formula	case	method	remark	result
gaseous RhCp(C2Me2)⁺	doublet, cation of: (2-butyne)(cyclopentadienyl)rhodium	ωB97X-D3(BJ)	-	zero-point vibrational energy 4.666 eV
Ag at the Σ11 STGB (boundary plane (113), tilt axis [1$\bar{1}$0]) in fcc Ir	substitutional solute on the Ir site, 2.72 atoms nm⁻²	r2SCAN	-	nearest-neighbor Ag-Ir distance (shortest) 2.76 Å; silver solute charge by Bader partitioning 0.20 e; solute-induced expansion normal to the boundary (relative to the clean boundary) 0.04 Å
a-Ga-Zn-O (cation ratio Ga:Zn = 5:1)	H atom (neighbours Ga at 1.57 Å (which has 3 O), Ga at 2.08 Å (4 O); nearest O at 2.53 and 2.67 Å) at an O vacancy holding one H (charge 0; as H on metal; the missing O was bonded to 3 Ga; nearest metals Ga at 1.7 Å, Ga at 2.2 Å, Ga at 2.4 Å, Ga at 3.1 Å and Zn at 3.5 Å)	r2SCAN	a learned potential made the glass; this form is never the stable one in HSE06	s-orbital spin population in the atom's PAW sphere 0.032 electrons
a-SiO$_2$ with a surface OH coverage of 4.1 per nm²	reaction O-H* + HfCpCl3 → O-Hf(C5H5)Cl2* + HCl (HfCpCl3 = trichloro(cyclopentadienyl)hafnium) at a full inhibitor layer of acetic acid (bound by AcOH + OH* → C2H3O2* + H2O; 3.4 per nm²), less one molecule per cell,, A = 1.45 nm² per cell	rev-vdW-DF2//r2SCAN+rVV10	not checked against measurements; one patch of a glass that a learned potential made; the slab has a lower form	transition-state level, with the zero of energy at the separated reactants -0.11 eV; reaction barrier from the adsorbed state 0.66 eV; TS energy on the inhibited surface relative to that on the uninhibited surface, each at its best site 0.21 eV; reaction energy before product desorption, relative to the separated reactants -0.38 eV; reaction energy from the separated reactants to the separated products -0.05 eV